Computed values

crystal & system & theory & remark & energy of the transition state relative to the neutral site alone and HF in the gas [eV] \\
\hline
a regular Zn-O bond near the interface of amorphous HfO2 on amorphous InGaZn4O7 & 0.2 Å into the amorphous HfO2 from interface 1, total charge 0, reaction: among the atoms of Zn-O + HF, a step that breaks Zn-O, Zn-O, Hf-O, Hf-F, Hf-O, Hf-O, Hf-F, Hf-O and O-H and forms Ga-O, Hf-O, Hf-O, Hf-O, Hf-F, Hf-F and O-H & r2SCAN+rVV10 & one path at one site in one model; a more direct path may be much lower; not checked against measurements & 0.20 \\